DFT results

- BaAg2SiS4 (space group I222): r2SCAN formation energy of the most stable exchange antisite pair 1.35 eV
- AlMg$_2$Tm$_3$ (space group P$\bar{3}$m1), elements: metals: r2SCAN formation energy of the most stable exchange antisite pair -0.07 eV
- La3Mg7In4 (space group C2/m): r2SCAN formation energy of the most stable exchange antisite pair 0.53 eV
- Ti$_3$CaO$_7$ (space group Pnma), elements: metals: r2SCAN formation energy of the most stable exchange antisite pair 0.66 eV
- CuAsSe (space group Pnma): r2SCAN formation energy of the most stable exchange antisite pair 1.51 eV
- TlLa$_3$ (space group Pm$\bar{3}$m): r2SCAN formation energy of the most stable exchange antisite pair 1.06 eV
- CdAsP (space group I2$_1$2$_1$2$_1$): r2SCAN formation energy of the most stable exchange antisite pair 2.50 eV
- CdCuAgSiSe$_4$ (space group I$\bar{4}$), elements: metals: r2SCAN+rVV10 formation energy of the most stable exchange antisite pair 0.12 eV